Calculated properties

The (11$\bar{2}$0) face of trigonal GaAlNP (space group #156) (8.7 Å slab) was studied in PBEsol, where its EA equals 4.21 eV.